Simulation summary

We ran HSE06 hybrid DFT on an O atom (bonded to 1 H at 0.99 Å and 2 Si at 1.74 to 1.88 Å; bonded to the added H; 1.0 Å into the amorphous SiO2 from the interface) at interstitial H (charge +1; 1.3 Å into the amorphous SiO2 from the interface) in a stack of SiO₂/Si(110) (remark: one small model of the interface) and found that its IAO partial charge on O in the ground state is -0.74 e.
We ran HSE06 hybrid DFT on an O atom (bonded to 3 Ga at 1.89 to 2.21 Å and 1 In at 2.19 Å; 6.1 Å into the amorphous InGa3Zn2O8 from the interface) in a stack of amorphous HfO₂ film on amorphous InGa₃Zn₂O₈ (remark: one small model of the interface) and found that its IAO partial charge on O in the ground state is -0.78 e.
We ran HSE06 hybrid DFT on an O atom (bonded to 1 Si at 1.67 Å and 2 In at 2.09 to 2.19 Å; 2.9 Å from the defect's centre; 1.2 Å into the amorphous InGaZnO4 from the interface) at an O vacancy with added F (charge +1; 1.3 Å into the amorphous InGaZnO4 from the interface) in a stack of amorphous SiO2 on amorphous InGaZnO4 (remark: one small model of the interface; includes a wider rearrangement of the stack) and found that its IAO partial charge on O in the ground state is -0.88 e.
When an O atom (bonded to 3 Al at 1.71 to 1.93 Å; 3.0 Å from the defect's centre; 2.9 Å into the amorphous Al2O3 from the interface at the N face (000-1) of GaN) at interstitial H (charge -1; 5.0 Å into the amorphous Al2O3 from the interface at the N face (000-1) of GaN) in a stack of Al2O3 on GaN(0001) is calculated with HSE06 hybrid DFT (remark: one small model of the interface; the glass has partly ordered), the IAO partial charge on O in the ground state is -0.91 e.
When an O atom (bonded to 3 Al at 1.78 to 1.84 Å; 3.4 Å from the defect's centre; 4.6 Å into the amorphous Al2O3 from the interface) at an O vacancy (charge +2; 5.2 Å into the amorphous Al2O3 from the interface) in a stack of amorphous ZrO2 on amorphous Al2O3 is calculated with HSE06 hybrid DFT (remark: one small model of the interface; includes a wider rearrangement of the stack), the IAO partial charge on O in the ground state is -0.89 e.
When an O atom (bonded to 1 C at 1.26 Å and 1 Si at 1.77 Å with an angle of 132°; bonded to the added C; 1.9 Å into the amorphous SiO2 from the interface at the C face (000-1) of 4H-SiC) at interstitial C (charge +2; 1.9 Å into the amorphous SiO2 from the interface at the C face (000-1) of 4H-SiC) in a stack of SiO2 on the polar faces of 4H-SiC is calculated with HSE06 hybrid DFT (remark: one small model of the interface), the IAO partial charge on O in the ground state is -0.45 e.
We ran HSE06 hybrid DFT on an O atom (bonded to 3 Al at 1.81 to 2.02 Å; 4.3 Å from the defect's centre; 5.2 Å into the amorphous Al2O3 from the interface) at an O vacancy (charge +2; 5.1 Å into the amorphous Al2O3 from the interface) in a stack of amorphous Al₂O₃ film on amorphous InGaZn₄O₇ (remark: one small model of the interface; includes a wider rearrangement of the stack) and found that its IAO partial charge on O in the ground state is -0.89 e.
When an O atom (bonded to 3 Hf at 2.10 to 2.14 Å; 5.7 Å into the amorphous HfO2 from the interface) in a stack of amorphous HfO₂ film on amorphous InGaZnO₄ is calculated with HSE06 hybrid DFT (remark: one small model of the interface), the IAO partial charge on O in the ground state is -0.79 e.
We ran HSE06 hybrid DFT on an O atom (bonded to 2 Al at 1.75 to 1.91 Å and 1 In at 2.21 Å; 2.5 Å from the defect's centre; 0.9 Å into the amorphous Al2O3 from the interface) at an O vacancy (charge 0; 0.1 Å into the amorphous In3GaZn2O8 from the interface) in a stack of amorphous Al₂O₃ film on amorphous In₃GaZn₂O₈ (remark: one small model of the interface; not converged with the cell's size) and found that its IAO partial charge on O in the ground state is -0.87 e.
When an O atom (bonded to 1 Si at 1.64 Å and 2 Hf at 2.00 to 2.35 Å; 3.4 Å from the defect's centre; at the interface) at an O vacancy (charge 0; 0.2 Å into the monoclinic HfO2 from the interface) in a stack of monoclinic HfO₂(001)/amorphous SiO₂ stack is calculated with HSE06 hybrid DFT (remark: one small model of the interface), the IAO partial charge on O in the ground state is -0.85 e.
When an O atom (bonded to 2 Hf at 1.92 to 1.96 Å with an angle of 112°; 1.6 Å into the amorphous HfO2 from the SiO2/HfO2 interface nearest the channel's lower face) in a stack of HfO₂/SiO₂ on a (110)-oriented silicon substrate is calculated with HSE06 hybrid DFT (remark: one small model of the interface), the IAO partial charge on O in the ground state is -0.71 e.
When an O atom (bonded to 2 Al at 1.69 to 1.73 Å with an angle of 120°; 4.9 Å into the amorphous Al2O3 from the interface at the Ga face (0001) of Al0.25Ga0.75N) in a stack of Al₂O₃-on-Al₀.₂₅Ga₀.₇₅N heterostructure with (0001) substrate orientation is calculated with HSE06 hybrid DFT (remark: one small model of the interface; the glass has partly ordered), the IAO partial charge on O in the ground state is -0.96 e.
We ran HSE06 hybrid DFT on an O atom (bonded to 2 Hf at 1.90 to 2.02 Å with an angle of 120°; 4.6 Å into the amorphous HfO2 from the interface) in a stack of HfO₂ on the In-terminated InP(001) surface (remark: one small model of the interface) and found that its IAO partial charge on O in the ground state is -0.73 e.
We ran HSE06 hybrid DFT on an O atom (bonded to 1 Si at 1.70 Å, 1 Zr at 2.06 Å and 1 Hf at 2.20 Å; 2.2 Å from the defect's centre; 0.1 Å into the amorphous SiO2 from the interface) at an O vacancy (charge -2; 0.3 Å into the orthorhombic Hf0.5Zr0.5O2 from the interface) in a stack of o-Hf₀.₅Zr₀.₅O₂(100)/a-SiO₂ heterostructure (remark: one small model of the interface; the alloy is an ordered stand-in) and found that its IAO partial charge on O in the ground state is -0.83 e.
We ran HSE06 hybrid DFT on an O atom (bonded to 4 Ga at 1.88 to 2.08 Å; 6.0 Å into the β-Ga2O3 from the interface) in a stack of amorphous-Al₂O₃/β-Ga₂O₃(2̄01) stack (remark: one small model of the interface; the glass has partly ordered) and found that its IAO partial charge on O in the ground state is -0.74 e.
When an O atom (bonded to 1 H at 0.97 Å, 1 Al at 1.94 Å, 1 Cu at 2.09 Å and 1 Ga at 2.10 Å; bonded to the added H and Cu; 0.7 Å into the amorphous InGaZnO4 from the interface) at Cu on Ga's site with added H (charge 0; spin moment 1 μB; 1.6 Å into the amorphous InGaZnO4 from the interface) in a stack of amorphous Al2O3 on amorphous InGaZnO4 is calculated with HSE06 hybrid DFT (remark: one small model of the interface), the IAO partial charge on O in the ground state is -0.82 e.
When an O atom (bonded to 1 Si at 1.67 Å and 2 Al at 1.80 to 2.25 Å; 0.4 Å into the amorphous Al2O3 from the interface) in a stack of amorphous Al₂O₃ film on amorphous Si₃N₄ is calculated with HSE06 hybrid DFT (remark: one small model of the interface), the IAO partial charge on O in the ground state is -0.89 e.
We ran HSE06 hybrid DFT on an O atom (bonded to 3 Hf at 2.08 to 2.10 Å; 5.4 Å into the amorphous HfO2 from the interface) in a stack of amorphous HfO₂ film on amorphous InGaZn₄O₇ (remark: one small model of the interface) and found that its IAO partial charge on O in the ground state is -0.78 e.
When an O atom (bonded to 2 Al at 1.92 to 1.96 Å and 2 Hf at 2.03 to 2.75 Å; 0.1 Å into the orthorhombic HfO2 from the interface) in a stack of o-HfO₂(100)/a-Al₂O₃ heterostructure is calculated with HSE06 hybrid DFT (remark: one small model of the interface), the IAO partial charge on O in the ground state is -0.83 e.
When an O atom (bonded to 2 Si at 1.63 to 1.64 Å with an angle of 146°; 2.6 Å from the defect's centre; 4.5 Å into the amorphous SiO2 from the interface) at an O vacancy (charge 0; 3.0 Å into the amorphous SiO2 from the interface) in a stack of SiO2 on Si0.75Ge0.25(001) strained to Si is calculated with HSE06 hybrid DFT (remark: one small model of the interface; the alloy is an ordered stand-in), the IAO partial charge on O in the ground state is -0.92 e.
When an O atom (bonded to 1 Si at 1.59 Å and 1 Hf at 2.01 Å with an angle of 160°; 0.1 Å into the amorphous HfO2 from the SiO2/HfO2 interface nearest the channel's lower face) in a stack of HfO₂/SiO₂ bilayer on (001)-oriented Si₀.₇₅Ge₀.₂₅ epitaxially strained to the Si lattice is calculated with HSE06 hybrid DFT (remark: one small model of the interface; the alloy is an ordered stand-in), the IAO partial charge on O in the ground state is -0.87 e.